{"formula": "monoclinic HfO2", "case": "defect pair of a Ta substitutional on Hf and a Sc substitutional on Hf", "xc": "HSE06", "binding energy (energy released on pairing) for EF at midgap [eV]": 0.28, "binding energy (energy released on pairing) for EF at the CBM [eV]": -0.16, "binding energy (energy released on pairing) for neutral defects [eV]": 4.28}
{"formula": "zinc-blende ZnSe", "sg": "No. 216", "case": "defect pair of a Zn vacancy and a Cl substitutional on Se", "xc": "HSE06", "remark": "the host may rearrange around Cl_Se–v_Zn(+1)", "binding energy (energy released on pairing) for (Cl_Se-V_Zn) (q = +1) from Cl_Se (q = +1) + V_Zn (q = 0) [eV]": 0.74}
{"formula": "wurtzite ZnO", "sg": "No. 186", "case": "defect pair of interstitial Li and a S substitutional on O", "xc": "HSE06", "binding energy (energy released on pairing) for EF at midgap [eV]": 0.14, "binding energy (energy released on pairing) for EF at the CBM [eV]": 0.14, "binding energy (energy released on pairing) for neutral defects [eV]": 0.14}
{"formula": "alpha-GaN", "case": "defect pair of an O substitutional on N and an As substitutional on N", "xc": "HSE06", "binding energy (energy released on pairing) for (As_N-O_N) (q = +2) from As_N (q = +1) + O_N (q = +1) [eV]": -0.26, "binding energy (energy released on pairing) for (As_N-O_N) (q = +1) from As_N (q = 0) + O_N (q = +1) [eV]": 0.08}